Simulation summary

Within r²SCAN, the 14 O atoms (those within 4 Å of the defect) at interstitial H (charge -1; as H on metal; nearest metals In at 1.9 Å, In at 2.0 Å, Zn at 2.8 Å, In at 2.9 Å and Ga at 3.2 Å) in a-In–Ga–Zn–O with cation ratio In:Ga:Zn = 1:4:1 (remark: not checked against measurements; a learned potential made the glass; usually not the lowest form at this charge; without the cell's charged background, about 0.2 eV higher per unit of positive charge) is found to have a mean initial-state chemical shift in O 1s binding energy with respect to the same sites in the defect-free host of -0.26 eV. The 13 non-hydroxyl O atoms (those within 4 Å of the defect) at interstitial H (charge +1; as a hydroxyl; nearest metals Ga at 2.4 Å, In at 2.6 Å, In at 2.6 Å, Zn at 2.7 Å and Zn at 2.9 Å) in a-In–Ga–Zn–O with cation ratio In:Ga:Zn = 1:3:6 was studied in r²SCAN (remark: not checked against measurements; a learned potential made the glass; without the cell's charged background, about 0.2 eV higher per unit of positive charge), where its mean initial-state chemical shift in O 1s binding energy with respect to the same sites in the defect-free host equals 0.18 eV. The 11 O atoms (those within 4 Å of the defect) at an O vacancy (charge 0; the missing O was bonded to 3 In; nearest metals In at 1.7 Å, In at 2.0 Å, In at 2.6 Å, In at 3.8 Å and In at 3.8 Å) in In2O3 (amorphous) was studied in r²SCAN (remark: not checked against measurements; a learned potential made the glass; it may ionize in a larger cell), where its mean initial-state chemical shift in O 1s binding energy with respect to the same sites in the defect-free host equals 0.06 eV. Within r²SCAN, the 16 non-hydroxyl O atoms (those within 4 Å of the defect) at an O vacancy holding two H (charge +2; as one H on metal and a hydroxyl; the missing O was bonded to 2 In, 1 Ga and 1 Zn; nearest metals Ga at 1.7 Å, Zn at 2.2 Å, In at 2.3 Å, In at 2.3 Å and In at 3.7 Å) in melt-quenched amorphous InGaZnO4 (quench rate 270 K/ps) (remark: not checked against measurements; a learned potential made the glass; without the cell's charged background, about 0.2 eV higher per unit of positive charge) is found to have a mean initial-state chemical shift in O 1s binding energy with respect to the same sites in the defect-free host of 0.29 eV.